Calculated properties

We ran LAK on r²SCAN geometries on a Zn atom (bonded to 4 O at 1.89 to 2.15 Å) in melt-quenched amorphous InGaZnO₄ (quench rate 270 K/ps) (defect-free, melt-quenched sample 6) (remark: such values missed their lab check; a learned potential made the glass) and found that its ⁶⁷Zn NQCC (C_Q) is -29.8 MHz.